First-principles data

According to r2SCAN+rVV10, PuCuRbTe₃ (space group #63) has an electron effective mass for density of states calculations of 11 m_e, an electron effective density of states (Nc) at 300 K of 9.1e+20 cm^-3, a separation between the lowest conduction band and the next one of the same spin of 0.00 eV, a hole effective mass of 2.1 m_e, a DOS effective mass m*_DOS (holes) of 4.8 m_e and an effective DOS Nv (T = 300 K) of 2.6e+20 cm^-3.
At the r2SCAN+rVV10 level, Tl3NpSb2Te6 (space group C2/m) shows an electron effective mass for density of states calculations of 0.28 m_e, an electron effective density of states (Nc) at 300 K of 3.7e+18 cm^-3, a separation between the lowest conduction band and the next one of the same spin of 0.27 eV, a hole effective mass of 0.85 m_e, a DOS effective mass m*_DOS (holes) of 1.3 m_e and an effective DOS Nv (T = 300 K) of 3.7e+19 cm^-3.
At the r2SCAN+rVV10 level, BiCaSr₂N (space group #123) shows an electron effective mass for density of states calculations of 0.16 m_e, an electron effective density of states (Nc) at 300 K of 1.6e+18 cm^-3, an energy separation to the next conduction band of 0.23 eV, a hole effective mass of 0.34 m_e, a DOS effective mass m*_DOS (holes) of 0.51 m_e and an effective DOS Nv (T = 300 K) of 9.2e+18 cm^-3.
According to r²SCAN, Ba₃Ti₃O₁₂B₂ (space group #189) has an electron effective mass for density of states calculations of 1.5 m_e, an electron effective density of states (Nc) at 300 K of 4.4e+19 cm^-3, an energy separation to the next conduction band of 0.40 eV, a hole effective mass of 5.4 m_e, a DOS effective mass m*_DOS (holes) of 9.4 m_e and an effective DOS Nv (T = 300 K) of 7.2e+20 cm^-3.
At the r2SCAN+U level, VHf₂Sr₃O₉ (space group #12) shows an electron effective mass for density of states calculations of 2.6 m_e, an electron effective density of states (Nc) at 300 K of 1e+20 cm^-3, a separation between the lowest conduction band and the next one of the same spin of 0.07 eV, a hole effective mass of 5.1 m_e, a DOS effective mass m*_DOS (holes) of 6.2 m_e and an effective DOS Nv (T = 300 K) of 3.9e+20 cm^-3.
At the r²SCAN level, SrRaO₂ (space group #166) shows an electron effective mass for density of states calculations of 1.2 m_e, an electron effective density of states (Nc) at 300 K of 3.4e+19 cm^-3, an energy separation to the next conduction band of 3.18 eV, a hole effective mass of 2.2 m_e, a DOS effective mass m*_DOS (holes) of 7.0 m_e and an effective DOS Nv (T = 300 K) of 4.6e+20 cm^-3.
According to r²SCAN, MgCN₂ (magnesium carbodiimide) (space group #194) has an electron effective mass for density of states calculations of 1.9 m_e, an electron effective density of states (Nc) at 300 K of 6.7e+19 cm^-3, an energy separation to the next conduction band of 1.20 eV, a hole effective mass of 1.9 m_e, a DOS effective mass m*_DOS (holes) of 3.4 m_e and an effective DOS Nv (T = 300 K) of 1.5e+20 cm^-3.
According to r²SCAN, PbGe(PO4)2 (space group C2/c) has an electron effective mass for density of states calculations of 0.57 m_e, an electron effective density of states (Nc) at 300 K of 1.1e+19 cm^-3, an energy separation to the next conduction band of 0.40 eV, a hole effective mass of 2.3 m_e, a DOS effective mass m*_DOS (holes) of 2.4 m_e and an effective DOS Nv (T = 300 K) of 9.1e+19 cm^-3.
According to r2SCAN+rVV10, C₃H₄LiN₇O (space group #2) has an electron effective mass for density of states calculations of 2.0 m_e, an electron effective density of states (Nc) at 300 K of 7.2e+19 cm^-3, an energy separation to the next conduction band of 0.37 eV, a hole effective mass of 4.4 m_e, a DOS effective mass m*_DOS (holes) of 9.3 m_e and an effective DOS Nv (T = 300 K) of 7.1e+20 cm^-3.
At the r2SCAN+rVV10 level, C₂₂H₃₀CoN₁₂O₈ (space group #2) shows an electron effective mass for density of states calculations of 13 m_e, an electron effective density of states (Nc) at 300 K of 1.2e+21 cm^-3, a separation between the lowest conduction band and the next one of the same spin of 0.51 eV, an energy of the opposite-spin conduction band minimum above the CBM of 0.51 eV, a DOS effective mass m*_DOS (holes) of 10 m_e and an effective DOS Nv (T = 300 K) of 8.3e+20 cm^-3.
At the r²SCAN level, BeEuKF₆ (space group #11) shows an electron effective mass for density of states calculations of 37 m_e, an electron effective density of states (Nc) at 300 K of 5.6e+21 cm^-3, a separation between the lowest conduction band and the next one of the same spin of 3.73 eV and a separation of the two highest valence bands in the VBM spin channel of 0.01 eV.
According to r2SCAN+rVV10, Rb3VTe3Se (space group R3m) has an electron effective mass for density of states calculations of 2.2 m_e, an electron effective density of states (Nc) at 300 K of 8.3e+19 cm^-3, an energy separation to the next conduction band of 0.00 eV, a hole effective mass of 0.89 m_e, a DOS effective mass m*_DOS (holes) of 0.95 m_e and an effective DOS Nv (T = 300 K) of 2.3e+19 cm^-3.
According to r²SCAN, HfBaSi₂O₇ (space group #5) has an electron effective mass for density of states calculations of 2.5 m_e, an electron effective density of states (Nc) at 300 K of 1e+20 cm^-3, an energy separation to the next conduction band of 0.18 eV, a hole effective mass of 3.1 m_e, a DOS effective mass m*_DOS (holes) of 6.8 m_e and an effective DOS Nv (T = 300 K) of 4.4e+20 cm^-3.
At the r2SCAN+rVV10 level, KYPaS4 (space group Imma) shows an electron effective mass for density of states calculations of 1.3 m_e, an electron effective density of states (Nc) at 300 K of 3.6e+19 cm^-3, a separation between the lowest conduction band and the next one of the same spin of 0.00 eV, an energy of the opposite-spin conduction band minimum above the CBM of 0.18 eV, a hole effective mass of 27 m_e and a DOS effective mass m*_DOS (holes) of 8.0 m_e.
At the r2SCAN+rVV10 level, C₄H₇N₃O (space group #14) shows an electron effective mass for density of states calculations of 3.0 m_e, an electron effective density of states (Nc) at 300 K of 1.3e+20 cm^-3, an energy separation to the next conduction band of 0.01 eV, a hole effective mass of 8.4 m_e, a DOS effective mass m*_DOS (holes) of 12 m_e and an effective DOS Nv (T = 300 K) of 9.8e+20 cm^-3.
According to r2SCAN+rVV10, AgYSrTe₂Se (space group #63) has an electron effective mass for density of states calculations of 0.62 m_e, an electron effective density of states (Nc) at 300 K of 1.2e+19 cm^-3, an energy separation to the next conduction band of 0.27 eV, a hole effective mass of 0.57 m_e, a DOS effective mass m*_DOS (holes) of 0.72 m_e and an effective DOS Nv (T = 300 K) of 1.5e+19 cm^-3.
According to r2SCAN+U, Co2Ti3Sb(PO4)6 (space group P1) has an electron effective mass for density of states calculations of 14 m_e, an electron effective density of states (Nc) at 300 K of 1.3e+21 cm^-3, a separation between the lowest conduction band and the next one of the same spin of 0.13 eV, an energy of the opposite-spin conduction band minimum above the CBM of 0.00 eV, a DOS effective mass m*_DOS (holes) of 12 m_e and an effective DOS Nv (T = 300 K) of 1.1e+21 cm^-3.
At the r2SCAN+rVV10 level, LaAgRbCl₅ (space group #15) shows an electron effective mass for density of states calculations of 19 m_e, an electron effective density of states (Nc) at 300 K of 2.1e+21 cm^-3, an energy separation to the next conduction band of 0.00 eV, a hole effective mass of 7.4 m_e, a DOS effective mass m*_DOS (holes) of 5.2 m_e and an effective DOS Nv (T = 300 K) of 2.9e+20 cm^-3.
According to r2SCAN+rVV10, Y₂Rb₂Te₃S (space group #156) has an electron effective mass for density of states calculations of 1.4 m_e, an electron effective density of states (Nc) at 300 K of 4e+19 cm^-3, an energy separation to the next conduction band of 0.21 eV, a hole effective mass of 0.60 m_e, a DOS effective mass m*_DOS (holes) of 1.6 m_e and an effective DOS Nv (T = 300 K) of 5e+19 cm^-3.
According to r2SCAN+rVV10, RuHCl5 (space group C2/c) has an electron effective mass for density of states calculations of 8.8 m_e, an electron effective density of states (Nc) at 300 K of 6.6e+20 cm^-3, a separation between the lowest conduction band and the next one of the same spin of 0.04 eV, a hole effective mass of 5.0 m_e, a DOS effective mass m*_DOS (holes) of 7.1 m_e and an effective DOS Nv (T = 300 K) of 4.8e+20 cm^-3.
At the r2SCAN+U level, monoclinic cobalt metagermanate shows an electron effective mass for density of states calculations of 0.35 m_e, an electron effective density of states (Nc) at 300 K of 5.2e+18 cm^-3, a separation between the lowest conduction band and the next one of the same spin of 1.00 eV, a hole effective mass of 10 m_e, a DOS effective mass m*_DOS (holes) of 8.6 m_e and an effective DOS Nv (T = 300 K) of 6.3e+20 cm^-3.
At the r2SCAN+rVV10 level, BeSrRbCl₅ (space group #15) shows an electron effective mass for density of states calculations of 0.48 m_e, an electron effective density of states (Nc) at 300 K of 8.4e+18 cm^-3, an energy separation to the next conduction band of 0.61 eV, a hole effective mass of 6.3 m_e, a DOS effective mass m*_DOS (holes) of 6.3 m_e and an effective DOS Nv (T = 300 K) of 3.9e+20 cm^-3.
At the r²SCAN level, SnBa₂ (space group #225) shows an electron effective mass for density of states calculations of 3.6 m_e, an electron effective density of states (Nc) at 300 K of 1.7e+20 cm^-3, an energy separation to the next conduction band of 0.86 eV, a hole effective mass of 1.0 m_e, a DOS effective mass m*_DOS (holes) of 4.5 m_e and an effective DOS Nv (T = 300 K) of 2.4e+20 cm^-3.
At the r2SCAN+rVV10 level, Sn₂BaP₂ (space group #105) shows an electron effective mass for density of states calculations of 1.5 m_e, an electron effective density of states (Nc) at 300 K of 4.6e+19 cm^-3, an energy separation to the next conduction band of 0.21 eV, a hole effective mass of 0.71 m_e, a DOS effective mass m*_DOS (holes) of 2.4 m_e and an effective DOS Nv (T = 300 K) of 9.1e+19 cm^-3.
According to r2SCAN+U, Cr₃Sr₅F₁₉ (space group #1) has an electron effective mass for density of states calculations of 4.2 m_e, an electron effective density of states (Nc) at 300 K of 2.1e+20 cm^-3, a separation between the lowest conduction band and the next one of the same spin of 1.01 eV, an energy of the opposite-spin conduction band minimum above the CBM of 1.26 eV, a DOS effective mass m*_DOS (holes) of 23 m_e and an effective DOS Nv (T = 300 K) of 2.7e+21 cm^-3.
According to r2SCAN+rVV10, C9H23N3Si (space group P-1) has an electron effective mass for density of states calculations of 1.1 m_e, an electron effective density of states (Nc) at 300 K of 3.1e+19 cm^-3, an energy separation to the next conduction band of 0.66 eV, a hole effective mass of 6.5 m_e, a DOS effective mass m*_DOS (holes) of 6.5 m_e and an effective DOS Nv (T = 300 K) of 4.2e+20 cm^-3.
According to r²SCAN, OsLi₃H₇ (space group #8) has an electron effective mass for density of states calculations of 3.7 m_e, an electron effective density of states (Nc) at 300 K of 1.8e+20 cm^-3, an energy separation to the next conduction band of 0.93 eV, a hole effective mass of 6.4 m_e, a DOS effective mass m*_DOS (holes) of 13 m_e and an effective DOS Nv (T = 300 K) of 1.2e+21 cm^-3.
According to r2SCAN+rVV10, Y₂AgKBr₈ (space group #10) has an electron effective mass for density of states calculations of 4.9 m_e, an electron effective density of states (Nc) at 300 K of 2.7e+20 cm^-3, an energy separation to the next conduction band of 0.50 eV, a hole effective mass of 2.6 m_e, a DOS effective mass m*_DOS (holes) of 5.2 m_e and an effective DOS Nv (T = 300 K) of 3e+20 cm^-3.
According to r²SCAN, PuNa₂K₃O₆ (space group #12) has an electron effective mass for density of states calculations of 8.0 m_e, an electron effective density of states (Nc) at 300 K of 5.7e+20 cm^-3, a separation between the lowest conduction band and the next one of the same spin of 0.00 eV, an energy of the opposite-spin conduction band minimum above the CBM of 0.18 eV, a hole effective mass of 6.4 m_e and a DOS effective mass m*_DOS (holes) of 6.3 m_e.
According to r²SCAN, CdBa₃Sb₂O₉ (space group #164) has an electron effective mass for density of states calculations of 0.22 m_e, an electron effective density of states (Nc) at 300 K of 2.5e+18 cm^-3, an energy separation to the next conduction band of 4.31 eV, a hole effective mass of 2.3 m_e, a DOS effective mass m*_DOS (holes) of 6.3 m_e and an effective DOS Nv (T = 300 K) of 4e+20 cm^-3.
At the r2SCAN+rVV10 level, AlCsS₃ (space group #9) shows an electron effective mass for density of states calculations of 4.3 m_e, an electron effective density of states (Nc) at 300 K of 2.2e+20 cm^-3, an energy separation to the next conduction band of 0.02 eV, a hole effective mass of 2.1 m_e, a DOS effective mass m*_DOS (holes) of 2.0 m_e and an effective DOS Nv (T = 300 K) of 7.3e+19 cm^-3.
At the r2SCAN+U+rVV10 level, MoCl₅ (molybdenum(V) chloride) (space group #2) shows an electron effective mass for density of states calculations of 3.9 m_e, an electron effective density of states (Nc) at 300 K of 1.9e+20 cm^-3, a separation between the lowest conduction band and the next one of the same spin of 0.00 eV, an energy of the opposite-spin conduction band minimum above the CBM of 0.83 eV, a hole effective mass of 3.8 m_e and a DOS effective mass m*_DOS (holes) of 3.3 m_e.